Simulation summary

## ordered Pb2CdTe2.5Se0.5 [C2/m], -2% (001) biaxial strain
PBE0 results
strain energy E_s: 5.229 meV per atom
half-trace of the in-plane stress tensor (compression negative): -1.348 GPa

## AgF, 2D form, isotropic in-plane strain of +1%
SevenNet-l3i5 (machine-learned potential) results
strain energy E_s: 1.681 meV per atom
average in-plane stress σ_2D (+ tensile, − compressive): 0.898 N/m

## Pt4Cu3Al [I4/mmm], +2% biaxial strain in the (001) plane, other dimensions held
MACE-MPA-0 (machine-learned potential) results
strain energy E_s: 13.00 meV per atom
half-trace of the in-plane stress tensor (compression negative): 7.098 GPa

## Sn7Ni2La3 [Cmmm], uniaxial strain ∥ [010]: -2.4%
r2SCAN results
remark: doubtful
strain energy E_s: 5.683 meV per atom

## CdHg3Zn4Se8 [P3m1], -0.8% biaxial strain in the (10-10) plane
Stillinger-Weber (force field) results
strain energy E_s: 1.026 meV per atom
half-trace of the in-plane stress tensor (compression negative): -0.808 GPa

## AlMn3Ta2 [Cmmm], +2.4% biaxial strain in (001), no Poisson relaxation
PBEsol results
remark: doubtful
strain energy E_s: 23.42 meV per atom

## TlAgRb2F6 [C2/m], uniaxial strain ∥ [100]: -2%
PET-OMAD-S (machine-learned potential) results
strain energy E_s: 0.627 meV per atom
axial stress under uniaxial loading (tensile positive): -0.579 GPa

## vacancy-ordered double perovskite Cs2TeBr6 [Fm-3m], uniaxial strain ∥ [001]: -0.75%
r2SCAN results
strain energy E_s: 0.111 meV per atom
axial stress under uniaxial loading (tensile positive): -0.097 GPa

## PtSn2Te6 [P-3m1], -2.4% (10-10) biaxial strain
r²SCAN+rVV10 results
remark: doubtful
strain energy E_s: 6.610 meV per atom

## ordered GaI0.5Br0.5 [C2/m], -1.6% (001) biaxial strain
rev-vdW-DF2 results
strain energy E_s: 2.717 meV per atom
half-trace of the in-plane stress tensor (compression negative): -0.740 GPa

## ZnEuSbF [P4/nmm], +0.75% [001]/[100] shear strain
SevenNet-0 (machine-learned potential) results
strain energy E_s: 0.049 meV per atom
shear stress τ: 0.096 GPa

## Ba5SrTi4O14 [Amm2], -0.5% uniaxial strain along [001]
rigid-ion Morse (force field) results
strain energy E_s: 0.139 meV per atom
axial stress under uniaxial loading (tensile positive): -0.662 GPa